DFT results

bare Si(111), with adatoms and rest atoms (2×2), surface Si atom (bonded to 2 Si, and to O of the adsorbate; 0.3 Å above the adsorbate-free surface's top heavy atom) beside intact adsorbed acetic acid, coverage 0.65 per nm² by r2SCAN+rVV10 (remark: the real surface's full reconstruction is left out; at best metastable, as a reacted form is lower; a bond of the surface opens) => minimum Si–Si bond length 2.41 Å, Si-Si bond length (max) 2.43 Å, Si(surface)-O(adsorbate) bond distance 1.66 Å